DFT results

We ran MS-PBEl on the point defect Sb_Bi in Ga2SnBi2 (space group I4/mmm) (1 in 10) (remark: doubtful: it includes the strain energy of another functional's geometry) and found that its substitution energy is 0.03 eV.
When Al substituting for Pt in Sr2CaPt6PdB2 (space group C2/m) (1 in 18) is calculated with HSE (remark: doubtful: it includes the strain energy of another functional's geometry), the substitution energy is 0.89 eV.
We ran HSE on the point defect P_Se (site 3 of 3) in Sc6BSe5 (space group C2/m) (1 in 15) and found that its substitution energy is 0.22 eV.
We ran r2SCAN+SOC on the point defect Ge_As (site 1 of 4) in In7GaAs4Sb4 (space group Pm) (1 in 8) (remark: doubtful: it includes the strain energy of another functional's geometry) and found that its substitution energy is 0.93 eV.
When Se substituting for Sb in SrCa8Sb6 (space group R-3) (1 in 12) is calculated with AM05 (remark: doubtful: it includes the strain energy of another functional's geometry), the substitution energy is -0.68 eV.
We ran r²SCAN on the point defect Ba_La in La2Ag3CuAl4 (space group C222) (1 in 6) and found that its substitution energy is 1.10 eV.
We ran PET-OMat-S (machine-learned potential) on the point defect Zr_Ti in Ti2InN MAX phase (1 in 16) and found that its substitution energy is 0.20 eV.
We ran r2SCAN+SOC on the point defect B_N in Ti2ZnN MAX phase (1 in 8) (remark: doubtful: it includes the strain energy of another functional's geometry) and found that its substitution energy is 3.22 eV.